Computed values

Task: estimate the BLYP result for arcanite (dipotassium sulfate) (remark: the highest polar mode's).
Answer: zone-centre transverse optical phonon frequency 1065 cm^-1

Task: estimate the PBE0 result for wolframite-type magnesium wolframate (remark: the highest polar mode's).
Answer: zone-centre transverse optical phonon frequency 897 cm^-1

Task: estimate the HSE06+D3 result for cubic diamond (carbon).
Answer: zone-centre transverse optical phonon frequency 1386 cm^-1 and ω$_{LO}$(Γ) 1386 cm^-1
Experiment gives C (Fd-3m) a zone-centre TO phonon of 1332 cm⁻¹ (diamond, 300 K, Raman) and a zone-centre LO phonon of 1332 cm⁻¹ (diamond).

Q: What does PBEsol give for Ag2MoO4 (Fd-3m) (remark: the highest polar mode's)?
A: The zone-centre transverse optical phonon frequency is 768 cm^-1.

Q: What does r2SCAN+D3 give for zincblende gallium monophosphide (F$\bar{4}$3m, no. 216)?
A: The zone-centre transverse optical phonon frequency is 366 cm^-1.
Experiment gives it a zone-centre TO phonon of 367 cm⁻¹ (zincblende, Raman).

Q: What does r2SCAN+D4 give for BiCu$_{3}$S$_{3}$ (P2$_{1}$2$_{1}$2$_{1}$, no. 19) (remark: the highest polar mode's)?
A: The zone-centre transverse optical phonon frequency is 355 cm^-1.

Task: estimate the OFR2 result for cubic aluminium antimonide.
Answer: zone-centre transverse optical phonon frequency 316 cm^-1
Experimentally, it has a zone-centre TO phonon of 319 cm⁻¹ (zincblende).

Task: estimate the PBEsol+U, on the crystal relaxed again in that, with a U of 3.9 eV on Mn result for o-terbium manganite (remark: the highest polar mode's).
Answer: zone-centre transverse optical phonon frequency 577 cm^-1